Computed values

Task: estimate the DD-RSH-CAM result for Ta at an interstitial site in MgAl<sub>2</sub>O<sub>4</sub> spinel (remark: a lower state may be missing; spin-orbit coupling matters here, and is left out; less sure for a partly filled d or f shell; the host's gap may be too wide; this method missed its lab check).
Answer: (4+/3+) CTL above the VBM 4.97 eV, (4+/3+) CTL below the CBM 4.26 eV, (3+/2+) CTL above the VBM 6.23 eV, (3+/2+) CTL below the CBM 3.00 eV, (2+/+) CTL above the VBM 7.32 eV and (2+/+) CTL below the CBM 1.92 eV

Task: estimate the one-shot HSE06 on r2SCAN+rVV10 orbitals and geometries result for a substrate-free ultrathin HfO<sub>2</sub> film (polar orthorhombic Pmn21 parent phase, (100) orientation, 8 cation layers) (indices for (a, b, c) = (3.4, 5.1, 3.8) Å, 3 H<sub>2</sub>O(ads) per 39 Å² on each side) (remark: not checked against measurements; sensitive to the arrangement of H; the k-mesh can miss a band edge).
Answer: electron affinity from the bulk CBM, averaged over both surfaces 1.23 eV

Task: estimate the LAK + Landauer transport result for Zn at the symmetric tilt GB in hcp Ru with boundary plane (11-21) and tilt axis [1-100] (substitutional at Ru site, 2.39 solute atoms/nm²) (remark: the same calculation in r2SCAN missed its lab check on pure metals' clean boundaries; may not be converged).
Answer: RA_doped − RA_clean 0.121 fΩ m², AR 0.519 fΩ m², average electron reflection coefficient 44.9 % and G/A (Landauer) 0.8658 ×10¹⁵ S/m²

Q: What does r2SCAN+rVV10 give for a bilayer of α-In2Se3-type In2S3 (fourfold side down) on α-In2Se3-type In2S3 (fourfold side up) midway between AcBbA BcCaB and AcBbA CaAbC stacking (-2% equibiaxial strain, bottom-up stacking notation, uppercase anions) (remark: not checked against measurements; a layer's own planes slip at some shifts, so it may keep its form only by symmetry)?
A: The E − E(AcBbA BcCaB) is 17.11 meV per unit cell and the interlayer distance between facing atomic planes is 3.185 Å.

Task: estimate the PBEsol on HSE06 geometries result for a substitutional Mg atom neighboring a substitutional O atom in cubic diamond (C) (charge state +2, S = 1, approximately C_3v symmetry) (remark: such values missed their lab check; not corrected for spin contamination).
Answer: axial ZFS D<sub>SS</sub> from the spin-spin interaction alone 1791 MHz and unsigned ZFS E value (electron spin dipolar term only) 0.00 MHz

Q: What does r²SCAN give for an O atom (bonded to 3 In and 1 Zn; to 4 In without the defect; 3.76 Å from the defect) at interstitial H (charge -1; as a hydroxyl; nearest metals Zn at 2.4 Å, In at 2.6 Å, In at 2.6 Å, In at 2.7 Å and In at 2.9 Å) in non-crystalline In-Zn oxide of metal composition In:Zn = 5:1 (remark: not checked against measurements; a learned potential made the glass; metals trap two of the electrons, and in HSE06 such forms are almost never as stable as charge +1; includes a lasting rearrangement of the glass; without the cell's charged background, about 0.2 eV higher per unit of positive charge; with the core hole its sign may differ)?
A: The initial-state oxygen 1s core-electron binding energy minus its mean value in the film without defects is -0.82 eV and the initial-state O 1s core-level binding energy shift relative to the same atom in the defect-free structure is -0.51 eV.

Q: What does HISS + one-dimensional multiphonon theory with HSE06 coupling give for C at the Si position neighboring Hf at the Si position in β-Si<sub>3</sub>N<sub>4</sub> (M<sub>tot</sub> = 1 μ_B at q = -1, M<sub>tot</sub> = 0 μ_B at q = -2) (remark: it has rearranged away from the named sites; the carrier changes its orbital on the way; one vibration describes it poorly; such values missed their lab check badly, and real capture can be far faster)?
A: The direct nonradiative multiphonon electron capture cross section at T = 300 K, initial charge state -1 is 1.1e-16 cm².

Task: estimate the r2SCAN+rVV10 + harmonic transition-state theory on rescaled r2SCAN geometries and vibrations result for Cl hopping between interstitial positions in WN [Pm-3m, No. 221] (ground state Cl on a N site with the N atom pushed out, 1 bar Cl<sub>2</sub>, dilute limit, no compound formation) (remark: not checked against measurements; the lowest interstitial has a host atom off its site, which may take a high barrier to reach; in the undisturbed crystal it would dissolve less, bind to vacancies much more strongly and perhaps move faster; one saddle of the network is mostly a move of host atoms, with an assumed prefactor; a lower path may have been missed).
Answer: log10 P (permeability in atoms/m/s, T = 100 °C) -97.4, log10 P (permeability in atoms/m/s, T = 400 °C) -46.5 and log10 P (permeability in atoms/m/s, T = 800 °C) -22.8

Q: What does LAK on r2SCAN geometries give for an H atom (neighbours Zn at 1.54 Å (which has 3 O), In at 2.20 Å (5 O); nearest O at 2.34 and 2.42 Å) at an O vacancy with one H 3.6 Å away (charge -1; as H on metal; the missing O was bonded to 1 In, 2 Ga and 1 Zn; the metals nearest to the vacant site are Ga at 1.3 Å, In at 1.7 Å, Zn at 2.7 Å, Ga at 3.1 Å and Zn at 3.3 Å) in amorphous mixed oxide of indium, gallium and zinc in the atomic proportions 2:1:3 (remark: such values missed their lab check, which had only other elements; a learned potential made the glass; metals trap two of the electrons, and in HSE06 such forms are almost never as stable as charge +1)?
A: The quadrupolar coupling C_Q(²H) is 0.070 MHz and the quadrupolar asymmetry parameter η<sub>Q</sub> is 0.24.

Task: estimate the PBEsol result for the band of the antisymmetric deformation of CH3 bonded to N (12 modes per cell) at the reacting site after the step O-SiMe3* + Sn(NMe2)4 → O-Sn(NMe2)3* + SiMe3(NMe2) (earlier: SiMe3(NMe2) binds at O-H and loses NMe2 as HNMe2) on α-cristobalite SiO<sub>2</sub>(101) surface with 4.9 single silanol groups per nm² (1.6 nm² per periodic cell) (remark: such values missed their lab check in r2SCAN+rVV10; the product may have lower forms).
Answer: mean harmonic wavenumber weighted by IR intensity 1418 cm-1

Q: What does transition-state theory on HSE06-D3(BJ)//r2SCAN+rVV10 give for the reaction O-H* + ZnMe2 → O-ZnMe* + CH4 (first ligand exchange) on hydroxylated α-Al<sub>2</sub>O<sub>3</sub>(0001) slab carrying 15.3 bridging OH groups per square nanometre (A<sub>cell</sub> = 1.37 nm²) (remark: r2SCAN+rVV10 missed its lab check on barriers)?
A: The log10 of the rate constant (s⁻¹) for reaction from the adsorbed state at 300 °C is 6.7 and the log10 of the rate constant (s⁻¹) for reaction from the adsorbed state at 400 °C is 7.7.

Q: What does DD-PBE0 on HSE06 geometries give for Y at the Hf position neighboring Y at the Hf position in zircon-type HfSiO<sub>4</sub> (charge 0, spin 1, about C2h symmetry, nucleus: Si with 4 O at 1.59 to 1.68 Å, 1.68 Å from the atom with the most spin, mean of 2 alike) (remark: the isotropic part lacks core polarization)?
A: The ²⁹Si isotropic hf coupling (A<sub>xx</sub> + A<sub>yy</sub> + A<sub>zz</sub>)/3 is 14.6 MHz and the anisotropic ²⁹Si hyperfine constant b (A∥ = a + 2b) is -0.62 MHz.